## tetragonal Ag2BrCl (space group P4/mmm, #123)
HSE06 results
remark: doubtful: it includes the strain energy of another functional's geometry
AgBr–AgCl mixing energy (Fm-3m endmembers as reference): 4.801 meV per atom